Calculated properties

formula  case  method  remark  result
CO adsorbed on the Mo(110) surface precovered with 6.2 × 10^14 O atoms/cm²  1.12 nm² cell  rev-vdW-DF2  -  net Bader charge of the adsorbate -0.50 e; ΔWF on adsorption 0.21 eV; highest-frequency harmonic mode of the adsorbate 1836 cm^-1
H2O/Si(111):OH, with each top-layer Si bonded to a single OH  coverage 0.87 per nm², intact  r2SCAN+rVV10  an idealized termination  net Bader charge of the adsorbate 0.01 e; vacuum-level change caused by the adsorbate 0.31 eV
atomic F adsorbed on amorphous SiO2 with 4.1 F per nm²  coverage 0.69 per nm²  r2SCAN+rVV10  one small patch, and a learned potential made the glass; the surface is metastable, as it has a lower form; a bond of the surface opens  net Bader charge of the adsorbate -0.85 e; vacuum-level change caused by the adsorbate 0.15 eV; absolute Hirshfeld spin moment of the adsorbate 0.00 Bohr magnetons
COS/(2×2)-O/Ru(0001) with a quarter monolayer of hcp-site O  coverage 0.99 per nm², intact  r2SCAN+rVV10  partly dissociated, with a bond stretched by over 18%; at best metastable, as a reacted form is lower in r2SCAN+rVV10  net Bader charge of the adsorbate -0.67 e; adsorbate-induced work-function shift, Δφ 0.14 eV
MoCl5 on O-precovered Ir(111) (quarter monolayer, fcc hollows, 2×2 periodicity)  coverage 0.98 per nm², intact  r2SCAN+rVV10  at best metastable, as a reacted form is lower in r2SCAN+rVV10; a bond of the surface opens  net Bader charge of the adsorbate -0.02 e; adsorbate-induced work-function shift, Δφ 0.67 eV; absolute Hirshfeld spin moment of the adsorbate 0.84 Bohr magnetons
MoO2(HBr)(NH) adsorbed on the Mo/N-terminated (001) surface of β-Mo2N  -  rev-vdW-DF2  some starts fell apart, so it may be short-lived  net Bader charge of the adsorbate -1.29 e; adsorption-induced work function shift Δφ for a surface area of 1.08 nm² per adsorbate 0.27 eV; highest-frequency harmonic mode of the adsorbate 3407 cm^-1
HfF4/a-HfO2 with 6.7 surface OH groups per nm²  coverage 0.84 per nm², intact  r2SCAN+rVV10  one small patch, and a learned potential made the glass  net Bader charge of the adsorbate -0.21 e; vacuum-level change caused by the adsorbate 0.82 eV
cyclo[CH(O)CH2CH2CHCHCH]* on Rh(111)  -  rev-vdW-DF2  -  net Bader charge of the adsorbate -0.50 e; adsorption-induced work function shift Δφ for a surface area of 1.01 nm² per adsorbate -1.03 eV; highest-frequency harmonic mode of the adsorbate 3021 cm^-1
Cr(CO)6/a-Al2O3 with 7.2 surface OH groups per nm²  coverage 0.90 per nm², intact  r2SCAN+rVV10  one small patch, and a learned potential made the glass; the surface is metastable, as it has a lower form; a bond of the surface opens  net Bader charge of the adsorbate -0.04 e; vacuum-level change caused by the adsorbate 0.11 eV
EtOH adsorbed on bare Cu(111)  coverage 1.14 per nm², intact  r2SCAN+rVV10  -  net Bader charge of the adsorbate 0.00 e; adsorbate-induced work-function shift, Δφ -1.06 eV